DFT results

Q: What does DFT (PBEsol) give for Ca₃Cd₃Sb₄ [P4̄2m] (P = 6 GPa)?
A: The a-axis length is 6.709 angstrom, the lattice parameter c is 6.533 angstrom, the density is 5.334 g/cm3, the mean nearest-neighbor separation is 2.845 angstrom and the average of the 4 shortest interatomic distances from the Ca site is 2.953 angstrom.

Task: estimate the DFT (PBE) result for FeNi₂TeO₆ [R3] (remark: not the ground state).
Answer: a-axis length 5.229 angstrom, lattice parameter c 13.92 angstrom, density 5.998 g/cm3, mean nearest-neighbor separation 2.013 angstrom, shortest Fe–neighbor distance in the first coordination shell 1.985 angstrom and longest Fe–X distance (X = first-shell neighbor) 2.215 angstrom